Calculated properties

antiperovskite Fe3InN (110) (No. 221) was studied in r2SCAN, where its surface energy per unit area equals 1.36 J m-2.

Within r2SCAN, tetragonal Ni2Ir3Zn3 (No. 123) is found to have a volume of 12.8 Å³/atom.

Within optB86b-vdW, monoclinic SbSe2 (No. 12) is found to have an average surface energy of the equilibrium crystal shape of 0.36 J m-2, a percentage of total facet area from the dominant form in the equilibrium morphology of 35 %, a flatness of the equilibrium crystal habit of 1.48, an elongation of the Wulff polyhedron of 1.28, a sphericity of the equilibrium crystal shape of 0.88 and a formation energy ΔE_f for a 5 nm crystallite of -0.129 eV/atom.

BaAc2SbTe2 (P-3m1) was studied in r2SCAN+rVV10, where its D_calc equals 6.79 g cm⁻³, its formation energy with respect to competing phases equals -4 meV atom⁻¹, its atomisation energy per atom equals 4.78 eV/atom and its total density of states (TDOS) at E_F equals 0.28 per eV per atom.